DFT results

Compound; Symmetry; System; Functional; Remark; Result
Mg2GeO4; Pnma; -; DFT-r2SCAN; -; r2SCAN electronic dielectric constant 3.00
LaSiTe3; P2_1/c; temperature: 60; DFT-r2SCAN; -; κL,c(60 K) from DFT (r2SCAN) + phonon BTE 4.04 W m⁻¹ K⁻¹
GaGeO3; P-31m; temperature: 300, mass of: Ga, mass: 300.0; Boltzmann equation in r²SCAN, with Ga's mass set to 300; -; "off-diagonal share of the phonon thermal conductivity at 300 K from r2SCAN Boltzmann transport with one atomic species assigned a different mass 1.42 %; four-phonon scattering fraction for heat-carrying modes at 300 K from the Boltzmann transport equation with r2SCAN and an altered atomic mass for one element 4.0 %; phonon MFP at 50% κL accumulation at 300 K from the r2SCAN BTE with the atomic mass of one element modified 419.5 nm; BTE-calculated LTC along the a axis at 300 K using r2SCAN with one element assigned a different mass 23.09 W m⁻¹ K⁻¹; κL along b at 300 K (r2SCAN, phonon BTE, modified mass for one element) 23.09 W m⁻¹ K⁻¹; lattice thermal conductivity along the c axis at 300 K (BTE, r2SCAN, one element's mass modified) 15.86 W m⁻¹ K⁻¹"
Ca3N; P-3m1; -; r²SCAN+rVV10; -; volume 28 A^3/atom
LaRh5Si2; Immm; -; DFT-r2SCAN; -; E_form -0.8 eV/atom
Pt5B2; C2/c; (311) surface; DFT-r2SCAN; -; vacuum work function 5.6 eV
stoiberite (V2Cu5O10); -; -; Boltzmann equation in r²SCAN+U; -; "wave-like tunneling fraction of the lattice thermal conductivity at 300 K from the Boltzmann transport equation with r2SCAN+U 48.65 %; mean fractional linewidth ⟨Γ/ω⟩ at T = 300 K from the r2SCAN+U phonon Boltzmann equation 3.80 %"
Sc3Rh4Al; R-3m; -; DFT-r2SCAN; -; calculated bandgap 0.0 eV
rock salt tin antimonide; -; (210)-oriented surface; DFT-r2SCAN; -; vacuum work function 4.4 eV
NaMg2Al6VSi6O31B3H3; Cm; -; DFT-r2SCAN; the magnetic order is undecided; magnetic moment per atom 0.0 μ_B/atom
Bi3Y4Te; I4/mmm; -; r²SCAN+rVV10, with independent particles; -; "optical constant k of the film at 193 nm 2.26; index of refraction of the film at 193 nm 1.65"
CuNa4O3; Cc; -; r²SCAN+U; -; "average sound velocity vm 2.76 km s⁻¹; maximum sound velocity over all directions 5.61 km s⁻¹; lowest elastic wave velocity along any direction 1.95 km s⁻¹; polycrystalline specific acoustic impedance ρv_L 15.0 MRayl; minimum lattice thermal conductivity at 300 K (Cahill model) 0.85 W m⁻¹ K⁻¹"